Simulation summary

Calculations on Ti8Mo2NiPt [I4/mmm] (-1.5% biaxial strain in the (100) plane) with PET-OMAD-S (machine-learned potential) yield a lowest zone-centre optic mode frequency (negative when imaginary) of -40.35 1/cm.
Calculations on In<sub>2</sub>GaAsSb<sub>2</sub> [P-4m2] (at 6 gigapascals) with PET-MAD-S 1.6 (machine-learned potential) yield a lowest zone-centre optic mode frequency (negative when imaginary) of 27.59 1/cm.
Calculations on rutile SnO<sub>2</sub> (shear strain of +2.4% between the [001] and [110] directions) with PET-MAD-S 1.6+D3(BJ) (machine-learned potential) yield a lowest zone-centre optic mode frequency (negative when imaginary) of 107.4 1/cm.
Calculations on intermetallic BaCaAg<sub>2</sub>Sn<sub>2</sub> [Imm2] (ε<sub>biax</sub> = -0.75% in the (100) plane) with MACE-MPA-0 (machine-learned potential) yield a lowest zone-centre optic mode frequency (negative when imaginary) of 44.14 1/cm.
With r2SCAN, we obtain for V<sub>5</sub>S<sub>4</sub> (vanadium sulfide) [I4/m] a lowest zone-centre optic mode frequency (negative when imaginary) of 192.1 1/cm.
Calculations on WV2SiC4 [P3m1] with PET-OMAD-S (machine-learned potential) yield a lowest zone-centre optic mode frequency (negative when imaginary) of 74.85 1/cm.
Calculations on intermetallic Mg<sub>2</sub>NiPd [Fm-3m] with PET-OMat-S (machine-learned potential) yield a lowest zone-centre optic mode frequency (negative when imaginary) of 126.2 1/cm.
Calculations on In<sub>3</sub>BPSb<sub>3</sub> [R3m] (using the In<sub>3</sub>BAsSb<sub>3</sub> cell parameters) with PET-OMat-S (machine-learned potential) yield a lowest zone-centre optic mode frequency (negative when imaginary) of 24.09 1/cm.
Calculations on rutile MoO2 [P42/mnm] with r2SCAN yield a lowest zone-centre optic mode frequency (negative when imaginary) of 160.1 1/cm.
Calculations on GeO [P63mc] with vdW-DF2 yield a lowest zone-centre optic mode frequency (negative when imaginary) of 31.37 1/cm.
Calculations on intermetallic Y<sub>2</sub>ScZn<sub>3</sub> [P4/mmm] with PBEsol yield a lowest zone-centre optic mode frequency (negative when imaginary) of 88.68 1/cm, an ab-plane electron-phonon resistivity at 300 K of 58.91 micro-ohm cm, a ρ<sub>c</sub> (phonon-limited, 300 K) of 88.42 micro-ohm cm, a λ of 0.555 and an electronic mean free path at T = 300 K of 2.035 nm.
With MACE-MPA-0 (machine-learned potential), we obtain for Pt<sub>3</sub>Si<sub>2</sub> (platinum silicide) [R-3m] a lowest zone-centre optic mode frequency (negative when imaginary) of -94.84 1/cm.
With GFN1-xTB (tight binding), we obtain for In<sub>3</sub>P<sub>2</sub>As [I-4m2] a lowest zone-centre optic mode frequency (negative when imaginary) of 36.71 1/cm.
With PBEsol+D3(BJ)-ATM, we obtain for K<sub>3</sub>H<sub>2</sub>Br [P-3m1] a lowest zone-centre optic mode frequency (negative when imaginary) of 67.23 1/cm, an orientationally averaged electronic relative permittivity ε<sub>r</sub>,∞ of 2.836, a static refractive index n(0) averaged over directions of 1.684 and a birefringence (n<sub>e</sub> − n<sub>o</sub>) of 0.004.
With HSE06, we obtain for Ga<sub>4</sub>N<sub>3</sub>P [P3m1] a lowest zone-centre optic mode frequency (negative when imaginary) of 74.74 1/cm.
Calculations on intermetallic CuYIn [P6<sub>3</sub>/mmc] with HISS yield a lowest zone-centre optic mode frequency (negative when imaginary) of 42.70 1/cm.